## HgPbSeTe [No. 160], at 1 GPa
GGA-PBEsol results
electronic DOS in a window of about ±0.2 eV centered on the Fermi energy: 0.287 states/eV per atom
average band velocity magnitude at E$_F$: 6.144 10⁵ m/s

## ZnMg$_2$O$_3$ [No. 71], -1% biaxial strain in the (010) plane
revPBE results
calculated direct gap E$_g$,dir: 3.283 eV